## orthorhombic Zn2GaTaN4 [Pmn2_1, No. 31]
r2SCAN results
electron mass (along a): 0.51 m_e
electron mass (along c): 0.64 m_e
electron mass (along b): 0.71 m_e

## monoclinic Ag2CrV2S6 [C2/m, No. 12]
r2SCAN results
electron mass (at 4° from a): 1.5 m_e
electron mass (along b): 2.3 m_e
electron mass (at 4° from the normal to the ab plane): 20 m_e

## Ba6Sb2AsN [P21/c]
r²SCAN+rVV10 results
electron mass (along b): 0.47 m_e
electron mass (at 6° from the normal to the ab plane): 0.92 m_e
electron mass (at 6° from a): 1.2 m_e

## monoclinic CaLa2VO6 [P2_1/c, No. 14]
r²SCAN+U results
electron mass (along b): 1.9 m_e
electron mass (at 4° from a): 2.4 m_e
electron mass (at 4° from the normal to the ab plane): 7.3 m_e